Simulation summary

When wurtzite Al0.75Sc0.25N co-doped with Mg (8.33% of cation sites) and Hf (8.33% of cation sites) (stress-free, one quasi-random Al28Sc12Hf4Mg4N48 cell) is calculated with hybrid DFT (HSE06) (remark: this method missed its lab check), the computed band-gap energy (counting any defect levels) is 3.66 eV.

We ran hybrid DFT (HSE06) on B on Si's site next to interstitial F in alpha-quartz SiO2 in P3221 (in its lowest form at each charge) (remark: the supercell may bias an open shell's anisotropy; not checked against measurements) and found that its change in formation energy per unit tensile biaxial strain in the (001) plane for charge state -1 with the Fermi level at the valence band maximum is -15 meV/%, its rate of change of the formation energy with uniaxial-stress tensile strain along [100], q = -1, Fermi energy at the valence band edge, lowest value over orientations is -23 meV/% and its maximum strain derivative of the defect formation energy over orientations, uniaxial tension along [100], charge state -1, Fermi level at the VBM is 3 meV/%.